DFT results

monoclinic hafnium dioxide, Sn–Ca defect pair (SnHf–CaHf), charge -1, spin 1/2, about C1 symmetry, nucleus: Hf with 7 O at 2.04 to 2.21 Å, 3.14 Å from the atom with the most spin
functional: PBEsol on HSE06 geometries
remark: this charge is never the stable one; the isotropic part lacks core polarization
isotropic ¹⁷⁷Hf hyperfine coupling a: -8.22 MHz
axial ¹⁷⁷Hf hyperfine coupling b (A∥ = a + 2b): -0.36 MHz